First-principles data

Compound; System; Method; Remark; Result
amorphous InGaZnO4 cooled from the melt at 3 K/ps; "In atom (neighbours O at 2.07, 2.15, 2.16, 2.24 and 2.38 Å; nearest metal Zn at 3.00 Å; 4.3 Å from the defect) at an O vacancy (charge +1; the missing O was bonded to 3 In and 1 Zn; nearest metals In at 2.1 Å, Zn at 2.2 Å, In at 2.6 Å, In at 3.1 Å and In at 3.3 Å)"; LAK on r2SCAN geometries; "a learned potential made the glass; it may ionize in a larger cell; this form is never the stable one in HSE06"; "net s spin on the atom (in its PAW sphere) 0.008 electrons; net p spin on the atom (in its PAW sphere) 0.000 electrons; net d spin on the atom (in its PAW sphere) 0.001 electrons"
amorphous InGaZnO_x (In/Ga/Zn molar ratio 1/2/1); "H atom (neighbours Ga at 1.69 Å (which has 4 O), In at 2.23 Å (4 O); nearest O at 2.56 and 2.69 Å) at an O vacancy holding one H (charge 0; as H on metal; the missing O was bonded to 2 In, 1 Ga and 1 Zn; nearest metals In at 1.7 Å, Zn at 1.9 Å, Ga at 2.5 Å, In at 2.7 Å and Zn at 3.9 Å)"; r²SCAN; "a learned potential made the glass; this form is never the stable one in HSE06"; net s spin on the atom (in its PAW sphere) 0.037 electrons
amorphous InGaZnO_x (In/Ga/Zn molar ratio 1/3/6); "Zn atom (neighbours O at 1.96, 2.00, 2.12 and 2.16 Å; H at 1.72 Å; nearest metal Zn at 3.16 Å; 1.72 Å from the defect) at interstitial H (charge 0; as H on metal; nearest metals Zn at 1.7 Å, Zn at 1.7 Å, Ga at 2.5 Å, Zn at 2.9 Å and In at 3.4 Å)"; HSE06 on r2SCAN geometries; "a learned potential made the glass; the structure isn't a minimum in HSE06; this form is never the stable one in HSE06"; "net s spin on the atom (in its PAW sphere) -0.002 electrons; net p spin on the atom (in its PAW sphere) 0.022 electrons; net d spin on the atom (in its PAW sphere) 0.045 electrons"
amorphous In-Ga-Zn oxide (In:Ga:Zn = 1:3:2); "O atom (neighbours Ga at 1.87 Å (which has 3 O), Ga at 1.88 Å (4 O), In at 2.16 Å (5 O); 2.95 Å from the defect) at an O vacancy holding one H (charge 0; as H on metal; the missing O was bonded to 3 Ga; nearest metals Ga at 1.9 Å, Ga at 1.9 Å, Ga at 2.5 Å, Ga at 3.3 Å and Ga at 3.3 Å)"; r²SCAN; "a learned potential made the glass; this form is never the stable one in HSE06"; "net s spin on the atom (in its PAW sphere) 0.009 electrons; net p spin on the atom (in its PAW sphere) 0.084 electrons"
amorphous InGaZnO_x (In/Ga/Zn molar ratio 2/1/3); "O atom (neighbours Zn at 1.92 Å (which has 4 O), Zn at 1.93 Å (4 O), Zn at 1.94 Å (3 O), Zn at 2.11 Å (5 O); 5.51 Å from the defect) at an O vacancy (charge +1; the missing O was bonded to 3 In and 1 Zn; nearest metals In at 2.3 Å, In at 2.4 Å, Zn at 2.5 Å, In at 2.8 Å and Ga at 3.0 Å)"; r²SCAN; "a learned potential made the glass; this form is never the stable one in HSE06"; "net s spin on the atom (in its PAW sphere) 0.004 electrons; net p spin on the atom (in its PAW sphere) 0.053 electrons"
amorphous InGaZnO_x (In/Ga/Zn molar ratio 3/1/1); "H atom (neighbours In at 1.72 Å (which has 4 O), In at 2.18 Å (4 O); nearest O at 2.11 and 2.61 Å) at an O vacancy holding one H (charge 0; as H on metal; the missing O was bonded to 3 In and 1 Ga; nearest metals Ga at 1.6 Å, In at 2.3 Å, In at 2.5 Å, In at 3.6 Å and Ga at 3.8 Å)"; LAK on r2SCAN geometries; "a learned potential made the glass; it may ionize in a larger cell; this form is never the stable one in HSE06"; net s spin on the atom (in its PAW sphere) 0.022 electrons
amorphous In-Zn oxide (In:Zn = 1:3); "O atom (neighbours Zn at 1.90 Å (which has 3 O), Zn at 1.96 Å (4 O), Zn at 1.97 Å (4 O), Zn at 2.19 Å (5 O); 3.84 Å from the defect) at an O vacancy holding one H (charge 0; as H on metal; the missing O was bonded to 2 In and 2 Zn; nearest metals Zn at 2.0 Å, In at 2.1 Å, In at 2.4 Å, Zn at 3.0 Å and Zn at 3.1 Å)"; LAK on r2SCAN geometries; "a learned potential made the glass; this form is never the stable one in HSE06"; "net s spin on the atom (in its PAW sphere) 0.004 electrons; net p spin on the atom (in its PAW sphere) 0.065 electrons"
amorphous gallium-zinc oxide (2:1 Ga:Zn); "O atom (neighbours Ga at 1.89 Å (which has 3 O), Ga at 1.89 Å (4 O), Ga at 1.89 Å (3 O); 2.65 Å from the defect) at an O vacancy holding one H (charge 0; as H on metal; the missing O was bonded to 2 Ga and 1 Zn; nearest metals Zn at 1.9 Å, Ga at 2.0 Å, Ga at 2.5 Å, Ga at 2.7 Å and Ga at 3.2 Å)"; HSE06 on r2SCAN geometries; "a learned potential made the glass; this form is never the stable one in HSE06"; "net s spin on the atom (in its PAW sphere) 0.009 electrons; net p spin on the atom (in its PAW sphere) 0.081 electrons"
amorphous InGaZnO_x (In/Ga/Zn molar ratio 3/2/1); "In atom (neighbours O at 2.02, 2.06, 2.15 and 2.17 Å; H at 2.40 Å; nearest metal In at 3.20 Å; 2.4 Å from the defect) at an O vacancy holding one H (charge 0; as H on metal; the missing O was bonded to 2 In, 1 Ga and 1 Zn; nearest metals Ga at 1.9 Å, In at 2.4 Å, Zn at 2.5 Å, In at 2.6 Å and In at 3.6 Å)"; r²SCAN; "a learned potential made the glass; it may ionize in a larger cell; this form is never the stable one in HSE06"; "net s spin on the atom (in its PAW sphere) 0.002 electrons; net p spin on the atom (in its PAW sphere) 0.005 electrons; net d spin on the atom (in its PAW sphere) 0.003 electrons"
amorphous indium-zinc oxide (1:2 In:Zn); "In atom (neighbours O at 2.04, 2.05, 2.08 and 2.10 Å; nearest metal Zn at 3.05 Å; 2.53 Å from the defect) at an O vacancy (charge +1; the missing O was bonded to 4 In; nearest metals In at 1.9 Å, In at 2.1 Å, In at 2.5 Å, Zn at 2.9 Å and In at 2.9 Å)"; HSE06 on r2SCAN geometries; "a learned potential made the glass; it may ionize in a larger cell; this form is never the stable one in HSE06"; "net s spin on the atom (in its PAW sphere) 0.002 electrons; net p spin on the atom (in its PAW sphere) -0.001 electrons; net d spin on the atom (in its PAW sphere) 0.001 electrons"
amorphous Ga2O3 (a-Ga2O3); "O atom (neighbours Ga at 1.89 Å (which has 5 O), Ga at 1.89 Å (4 O), Ga at 1.94 Å (4 O); 2.77 Å from the defect) at an O vacancy (charge +1; the missing O was bonded to 3 Ga; nearest metals Ga at 1.7 Å, Ga at 2.1 Å, Ga at 2.4 Å, Ga at 2.6 Å and Ga at 3.3 Å)"; r²SCAN; "a learned potential made the glass; this form is never the stable one in HSE06"; "net s spin on the atom (in its PAW sphere) 0.008 electrons; net p spin on the atom (in its PAW sphere) 0.052 electrons"
amorphous Ga-Zn oxide (Ga:Zn = 1:2); "Zn atom (neighbours O at 1.84, 1.85 and 1.94 Å; nearest metal Zn at 2.74 Å; 2.49 Å from the defect) at an O vacancy (charge +1; the missing O was bonded to 1 Ga and 2 Zn; nearest metals Zn at 1.7 Å, Ga at 1.9 Å, Zn at 2.5 Å, Zn at 3.4 Å and Zn at 3.4 Å)"; r²SCAN; "a learned potential made the glass; this form is never the stable one in HSE06"; "net s spin on the atom (in its PAW sphere) -0.001 electrons; net p spin on the atom (in its PAW sphere) 0.000 electrons; net d spin on the atom (in its PAW sphere) 0.004 electrons"